crystal & space group & functional & volume [Å³ per atom] \\
\hline
triclinic Al4Na4As3P & P1, no. 1 & GGA-PBEsol & 22.7 \\
Cs2LiNF6 & Fm-3m & PET-OMat-S (machine-learned potential) & 15.7 \\